DFT results

Calculations on H interstitial in amorphous InGaZnO4 (cooling rate 270 K/ps) (168-atom sample no. 7) with HSE06 (relaxed in HSE06) (remark: a learned potential made the glass; not checked against measurements; the RPA puts such levels lower in energy) yield a (+1/-1) transition level below the conduction band minimum (most stable site for each charge state, hydride only for charge -1) of -0.84 eV and an E_CBM − ε(+1/-1), each charge state in its own ground-state site of -0.68 eV.